Simulation summary

Cu2Sb-type dimanganese antimonide was studied in revPBE+D3, where its magnetic moment equals 0.44 μB/atom. As measured, Mn2Sb (P4/nmm) has a saturation moment per atom of 0.633 μB.
Within PBE+D3, CeOs4P12 (Im-3) is found to have a magnetic moment of 0.00 μB/atom.